Computed values

Compound	Space group	Functional	Bulk modulus [GPa]
CaBi2O(BO3)2	Pnma	r²SCAN+rVV10	61